Calculated properties

Within DFT (PBE), Ta3NbW2C6 in P-62m (remark: doubtful: it includes the strain energy of another functional's geometry) is found to have an energy of mixing from TaNbC2 and TaWC2 in the P-6m2 structure of 15.64 meV/atom.